LDA predicts that Sb2Ge2Se5 (P-3m1) has a B_0 of 52 GPa.